DFT results

## wurtzite GaN (No. 186), Ca-Mg pair (Ca_Ga–Mg_Ga), charge 0, spin 1, about C1 symmetry, nucleus: Ga with 4 N at 1.92 to 1.96 Å, 4.02 Å from the atom with the most spin
HSE06 hybrid DFT results
remark: the isotropic part lacks core polarization
⁶⁹Ga principal hyperfine coupling constant (smallest in magnitude): -48.5 MHz
intermediate-magnitude principal value of the ⁶⁹Ga hyperfine tensor: -50.6 MHz
largest-magnitude principal value of the ⁶⁹Ga hyperfine tensor: -51.5 MHz